| Compound | Symmetry | Case | Functional | Remark | Highest zone-center phonon frequency [cm⁻¹] |
|---|---|---|---|---|---|
| hexagonal Hf$_6$PtAl$_2$ | P$\bar{6}$2m | at 8 GPa | r2SCAN meta-GGA | without LO-TO splitting | 346 |